amorphous 33.3Al2O3–34.7MgO–32SiO2 (mol%) by a learned potential -> ρ_mass 2.730 g/cc, number density of atoms 81.24 atoms/nm³, mean cation co-ordination number 4.353
amorphous W60Zr40 by DFT (r2SCAN) (remark: a learned potential made the glass) -> mass density ρ_m 12.79 g/cc, average coordination number Z 12.7, avg. bond length 3.018 Å, energy of formation ΔE_f 0.264 eV per atom
amorphous Sb13As8Te79 by r2SCAN+rVV10 (remark: a learned potential made the glass) -> mass density ρ_m 5.748 g/cc, modulus of elasticity 19.5 GPa, average coordination number Z 2.47, avg. bond length 2.835 Å, energy of formation ΔE_f 0.0808 eV per atom
amorphous Ge34As28Se38 by r2SCAN+rVV10 (remark: a learned potential made the glass) -> mass density ρ_m 4.668 g/cc, modulus of elasticity 27.5 GPa, average coordination number Z 2.97, avg. bond length 2.450 Å, energy of formation ΔE_f -0.0609 eV per atom
amorphous 65.8SiO2–17.4Al2O3–16.8B2O3 (mol%) by r2SCAN+rVV10 (remark: a learned potential made the glass) -> mass density ρ_m 2.281 g/cc, modulus of elasticity 61.8 GPa, mean number of nearest neighbours around a cation 3.79, avg. bond length 1.610 Å, energy of formation ΔE_f -2.89 eV per atom
amorphous 64HfO2–24ZrO2–12MgO (mol%) by r2SCAN+rVV10 (remark: a learned potential made the glass) -> mass density ρ_m 7.996 g/cc, modulus of elasticity 150 GPa, mean number of nearest neighbours around a cation 6.22, avg. bond length 2.107 Å, energy of formation ΔE_f -3.65 eV per atom
amorphous 37Al2O3–63HfO2 (mol%) by r2SCAN+rVV10 (remark: a learned potential made the glass) -> mass density ρ_m 6.616 g/cc, modulus of elasticity 157 GPa, mean number of nearest neighbours around a cation 5.54, avg. bond length 1.976 Å, energy of formation ΔE_f -3.47 eV per atom
amorphous Hf0.87Mg0.13O0.748N0.748 by r2SCAN+rVV10 (remark: a learned potential made the glass) -> mass density ρ_m 9.231 g/cc, modulus of elasticity 152 GPa, mean number of nearest neighbours around a cation 5.53, avg. bond length 2.114 Å, energy of formation ΔE_f -2.61 eV per atom
amorphous Ge16As8Se76 by r2SCAN+rVV10 (remark: a learned potential made the glass) -> mass density ρ_m 4.242 g/cc, modulus of elasticity 12.9 GPa, average coordination number Z 2.40, avg. bond length 2.384 Å, energy of formation ΔE_f -0.0883 eV per atom
amorphous 61.3Al2O3–9.9B2O3–19.8GeO2–9Y2O3 (mol%) by r2SCAN+rVV10 (remark: a learned potential made the glass) -> mass density ρ_m 3.547 g/cc, modulus of elasticity 132 GPa, mean number of nearest neighbours around a cation 4.67, avg. bond length 1.854 Å, energy of formation ΔE_f -3.04 eV per atom
amorphous 57.1TiO2–14.9Ta2O5–4.2Nb2O5–23.8TeO2 (mol%) by r2SCAN+rVV10 (remark: a learned potential made the glass) -> mass density ρ_m 5.391 g/cc, modulus of elasticity 78.3 GPa, mean number of nearest neighbours around a cation 5.22, avg. bond length 1.941 Å, energy of formation ΔE_f -2.75 eV per atom
amorphous 95HfO2-5TiO2 (mol%) by r2SCAN+rVV10 (remark: a learned potential made the glass) -> mass density ρ_m 9.252 g/cc, modulus of elasticity 145 GPa, mean number of nearest neighbours around a cation 6.36, avg. bond length 2.102 Å, energy of formation ΔE_f -3.70 eV per atom
amorphous 53HfO2-19TiO2-17GeO2-11ZrO2 (mol%) by r2SCAN+rVV10 (remark: a learned potential made the glass) -> mass density ρ_m 7.198 g/cc, modulus of elasticity 131 GPa, mean number of nearest neighbours around a cation 5.94, avg. bond length 2.043 Å, energy of formation ΔE_f -3.30 eV per atom
amorphous W56N39Zr5 by DFT (r2SCAN) (remark: a learned potential made the glass) -> mass density ρ_m 14.21 g/cc, energy of formation ΔE_f -0.143 eV per atom
amorphous Si0.63Sr0.25Al0.12O1.087N0.402 by r2SCAN+rVV10 (remark: a learned potential made the glass) -> mass density ρ_m 3.167 g/cc, modulus of elasticity 91.8 GPa, mean number of nearest neighbours around a cation 4.71, avg. bond length 2.042 Å, energy of formation ΔE_f -2.57 eV per atom
amorphous 38.9In2O3–34.7GeO2–26.4WO3 (mol%) by r2SCAN+rVV10 (remark: a learned potential made the glass) -> mass density ρ_m 6.269 g/cc, modulus of elasticity 85.8 GPa, mean number of nearest neighbours around a cation 5.24, avg. bond length 2.009 Å, energy of formation ΔE_f -1.90 eV per atom